First-principles data

Within WC, the (001) surface plane of NbZrP (space group #62) (16.5 Å film) is found to have a vacuum work function of 3.61 eV.
Within r2SCAN, the (101̄0) surface plane of ZnPbSSe (space group #186) (10.2 Å film) is found to have an average nearest-neighbor distance of 2.490 Å, a height difference between the highest and lowest nuclei in the film of 11.41 Å and a shortest interatomic contact of 2.306 Å.